BaIrAlO$_6$ (barium iridium aluminum oxide) (P312), (11$\bar{2}$0) surface plane, slab thickness = 10.1 Å | DFT-r2SCAN | EA: 5.67 eV
KAs$_2$ (potassium arsenide) (C2/m), (110) surface plane, slab thickness = 13.7 Å | r2SCAN+D3(BJ)-ATM | EA: 3.19 eV
AgZnGaS3 (Cm), (010) surface, 7.6 Å film | DFT-r2SCAN | EA: 3.77 eV
AuBa$_2$O$_2$I (R$\bar{3}$m), (11$\bar{2}$0) surface plane, slab thickness = 10.8 Å | BEEF-vdW | EA: 2.31 eV
Ga$_2$In$_2$S$_5$Se (C2), (100) surface plane, slab thickness = 9.3 Å | DFT-PBEsol (remark: doubtful: the cells may differ in a second way, such as a distortion that only some of them made, so their differences needn't come from the stated change) | EA: 4.60 eV
MgZrNi$_2$Bi$_2$ intermetallic (I$\bar{4}$2d), (110) surface plane, slab thickness = 8.7 Å | DFT-r2SCAN | EA: 3.86 eV
GaIn$_3$PSb$_3$ (R3m), (11$\bar{2}$0) surface plane, slab thickness = 11.1 Å | HISS | EA: 3.85 eV
HfVO$_4$ (hafnium vanadium oxide) (C2/m), (100) surface plane, slab thickness = 18.1 Å | DFT-r2SCAN | EA: 4.24 eV
CaMnCl6, neutral Cl vacancy in a sheet, 32-atom cell | DFT-r2SCAN | EA: 6.44 eV
BeSiSb$_2$ (I$\bar{4}$2d), (110) surface plane, slab thickness = 12.3 Å | LAK | EA: 4.56 eV
ZrVS$_4$ (zirconium vanadium sulfide) (Pc), (010) surface plane, slab thickness = 18.1 Å | DFT-r2SCAN | EA: 5.41 eV
Al$_2$Ga$_3$N$_2$Sb$_3$ (Cm), (010) surface plane, slab thickness = 7.7 Å | vdW-DF3-opt2 | EA: 3.97 eV
CrPS$_3$Te (C2/m), nanosheet, 1 ML | HISS | EA: 4.77 eV
SbAsO$_3$ (P2$_1$/c), nanosheet, 3-layer stack | r2SCAN+rVV10 | EA: 2.07 eV
HgP$_2$ (mercury phosphide) (P4$_3$2$_1$2), (001) surface plane, slab thickness = 9.8 Å | DFT-r2SCAN | EA: 3.44 eV
Sc2InGa2N5 (C2/m), (001) surface, 9.9 Å film | DFT-PBEsol | EA: 4.58 eV